When epsilon1-Cu3Ge is calculated with r²SCAN, the lowest optical phonon at the zone centre (negative if imaginary) is 103.3 cm⁻¹.

We ran GGA-PBEsol on SnAg2BaS4 [I222, no. 23] (-1.2% strain applied along the [010] axis) and found that its lowest optical phonon at the zone centre (negative if imaginary) is 43.68 cm⁻¹.